MgZn2PAs (space group P3m1) / DFT-PBEsol (remark: without LO-TO splitting) / top optical phonon: 263 cm⁻¹
Ni4ZrP2 (space group P4_2/mnm) / DFT-PBE / energy of formation: -0.8 eV per atom
WNb (space group Cmmm), pressure: 12 GPa / DFT-PBE / density of states within about 0.2 eV of the Fermi level: 0.603 states/eV per atom
Nb2Zr4C3N3 (space group P-3m1) / PET-OMat-S (machine-learned potential) (remark: without LO-TO splitting) / top optical phonon: 614 cm⁻¹
CrO3 (space group Ama2) / r²SCANh / calculated smallest direct gap: 3.084 eV [lab value: band gap = 2.0 eV]
Ti4InAlN2 (space group P-6m2), -2.4% biaxial strain in the (11-20) plane / DFT-PBEsol / strain normal to the (11-20) plane: 1.633 %
Al2AsSb (space group R3m), under uniaxial strain of -4.5% in the [0001] direction, other dimensions fixed / HSE06@PBE / calculated band gap: 1.2 eV
MgHg4S5 (space group I-4), -1.5% uniaxial strain along [110] / PET-MAD-S 1.6+D3(BJ) (machine-learned potential) / energy relative to the unstrained cell: 0.545 meV/atom / uniaxial stress, positive in tension: -0.416 GPa
Mo3WTaAs5 (space group P3m1) / PET-OMAD-S (machine-learned potential) / energy of formation: -0.3 eV per atom
Mn2HfSr3O9 (space group P4mm) / PET-OMat-S (machine-learned potential) / bulk modulus: 135 GPa
Ga8CuLu2 (space group P4/mmm) / DFT-PBEsol (remark: doubtful: it includes the strain energy of another functional's geometry) / energy of formation: -0.4 eV per atom
TaTiC2 (space group P4/mmm) / WC / density of states within about 0.2 eV of the Fermi level: 0.297 states/eV per atom / mean Fermi velocity: 6.850 10⁵ m/s